Simulation summary

compound	space group	theory	result
Ba2SrAs4	No. 43	r2SCAN + SOC	valence spin splitting 14 meV; valence spin splitting coefficient α 0.25 eV Å; conduction spin splitting 0.00 meV
Ba2Bi2O7	No. 74	r2SCAN + SOC	valence spin splitting 0.00 meV; valence spin splitting coefficient α 0.00 eV Å; conduction spin splitting 0.00 meV; conduction spin splitting coefficient α 0.00 eV Å
SrLaAgSe3	Pnma	r2SCAN + SOC	valence spin splitting 0.00 meV; valence spin splitting coefficient α 0.00 eV Å; conduction spin splitting 0.00 meV; conduction spin splitting coefficient α 0.00 eV Å
Pb2AcPaS6	R3	r2SCAN + SOC	valence spin splitting 5 meV; valence spin splitting coefficient α 0.13 eV Å; conduction spin splitting 85 meV
LaInO3	No. 167	r2SCAN + SOC	valence spin splitting 0.00 meV; valence spin splitting coefficient α 0.00 eV Å; conduction spin splitting 0.00 meV; conduction spin splitting coefficient α 0.00 eV Å
C12H16B2CaO6	No. 2	r2SCAN + SOC	valence spin splitting 0.00 meV; valence spin splitting coefficient α 0.00 eV Å; conduction spin splitting 0.00 meV; conduction spin splitting coefficient α 0.00 eV Å
K2Al2Sb3	No. 14	r2SCAN + SOC	valence spin splitting 0.00 meV; valence spin splitting coefficient α 0.00 eV Å; conduction spin splitting 0.00 meV; conduction spin splitting coefficient α 0.00 eV Å
AgInZrTe3	P21/m	r2SCAN + SOC	valence spin splitting 0.00 meV; valence spin splitting coefficient α 0.00 eV Å; conduction spin splitting 0.00 meV; conduction spin splitting coefficient α 0.00 eV Å
Ba2Si2Te5	No. 33	r2SCAN + SOC	valence spin splitting 3 meV; conduction spin splitting 0.00 meV; conduction spin splitting coefficient α 0.31 eV Å
Na2ZrI6	No. 148	r2SCAN + SOC	valence spin splitting 0.00 meV; valence spin splitting coefficient α 0.00 eV Å; conduction spin splitting 0.00 meV; conduction spin splitting coefficient α 0.00 eV Å
Rb2Bi2Ga2O7	No. 164	r2SCAN + SOC	valence spin splitting 0.00 meV; valence spin splitting coefficient α 0.00 eV Å; conduction spin splitting 0.00 meV; conduction spin splitting coefficient α 0.00 eV Å
PTeSe3	P21/c	r2SCAN + SOC	valence spin splitting 0.00 meV; valence spin splitting coefficient α 0.00 eV Å; conduction spin splitting 0.00 meV; conduction spin splitting coefficient α 0.00 eV Å
AlPO4	No. 5	r2SCAN + SOC	valence spin splitting 0.00 meV; conduction spin splitting 0.00 meV
RbKAgAs	No. 40	r2SCAN + SOC	valence spin splitting 1 meV; conduction spin splitting 1 meV
CaMgBe2H8	No. 147	r2SCAN + SOC	valence spin splitting 0.00 meV; valence spin splitting coefficient α 0.00 eV Å; conduction spin splitting 0.00 meV; conduction spin splitting coefficient α 0.00 eV Å
C10H10Br4Cl2N2O2U	No. 2	r2SCAN + SOC	valence spin splitting 0.00 meV; valence spin splitting coefficient α 0.00 eV Å; conduction spin splitting 0.00 meV; conduction spin splitting coefficient α 0.00 eV Å
RbIO2Cl2	No. 63	r2SCAN + SOC	valence spin splitting 0.00 meV; valence spin splitting coefficient α 0.00 eV Å; conduction spin splitting 0.00 meV; conduction spin splitting coefficient α 0.00 eV Å
Zn4Si2O7(OH)2·H2O	No. 44	r2SCAN + SOC	valence spin splitting 0.00 meV; conduction spin splitting 0.00 meV
TlInAs2O7	No. 2	r2SCAN + SOC	valence spin splitting 0.00 meV; valence spin splitting coefficient α 0.00 eV Å; conduction spin splitting 0.00 meV; conduction spin splitting coefficient α 0.00 eV Å
CaGeI4	No. 12	r2SCAN + SOC	valence spin splitting 0.00 meV; valence spin splitting coefficient α 0.00 eV Å; conduction spin splitting 0.00 meV; conduction spin splitting coefficient α 0.00 eV Å
Ba2Ca2As2O	No. 139	r2SCAN + SOC	valence spin splitting 0.00 meV; valence spin splitting coefficient α 0.00 eV Å; conduction spin splitting 0.00 meV; conduction spin splitting coefficient α 0.00 eV Å
SeS	P1	r2SCAN + SOC	valence spin splitting 15 meV; valence spin splitting coefficient α 0.27 eV Å; conduction spin splitting 9 meV; conduction spin splitting coefficient α 0.17 eV Å
C12H8F6O3	P-1	r2SCAN + SOC	valence spin splitting 0.00 meV; valence spin splitting coefficient α 0.00 eV Å; conduction spin splitting 0.00 meV; conduction spin splitting coefficient α 0.00 eV Å
RuMo2Se4	P1	r2SCAN + SOC	valence spin splitting 49 meV; conduction spin splitting 12 meV; conduction spin splitting coefficient α 0.16 eV Å
BaB4Se7	No. 31	r2SCAN + SOC	valence spin splitting 0.00 meV; valence spin splitting coefficient α 0.06 eV Å; conduction spin splitting 7 meV
Cs2HgCdF6	No. 225	r2SCAN + SOC	valence spin splitting 0.00 meV; valence spin splitting coefficient α 0.00 eV Å; conduction spin splitting 0.00 meV; conduction spin splitting coefficient α 0.00 eV Å
Rb2PbU3O12	R-3m	r2SCAN + SOC	valence spin splitting 0.00 meV; valence spin splitting coefficient α 0.00 eV Å; conduction spin splitting 0.00 meV; conduction spin splitting coefficient α 0.00 eV Å
C13H15NO5	P-1	r2SCAN + SOC	valence spin splitting 0.00 meV; valence spin splitting coefficient α 0.00 eV Å; conduction spin splitting 0.00 meV; conduction spin splitting coefficient α 0.00 eV Å
C15H16Cl2N2Pd	No. 2	r2SCAN + SOC	valence spin splitting 0.00 meV; valence spin splitting coefficient α 0.00 eV Å; conduction spin splitting 0.00 meV; conduction spin splitting coefficient α 0.00 eV Å
CsCuCl6	No. 2	r2SCAN + SOC	valence spin splitting 0.00 meV; valence spin splitting coefficient α 0.00 eV Å; conduction spin splitting 0.00 meV; conduction spin splitting coefficient α 0.00 eV Å
Lu2NCl3	C2/m	r2SCAN + SOC	valence spin splitting 0.00 meV; valence spin splitting coefficient α 0.00 eV Å; conduction spin splitting 0.00 meV; conduction spin splitting coefficient α 0.00 eV Å
C5H7Cl3O	No. 14	r2SCAN + SOC	valence spin splitting 0.00 meV; valence spin splitting coefficient α 0.00 eV Å; conduction spin splitting 0.00 meV; conduction spin splitting coefficient α 0.00 eV Å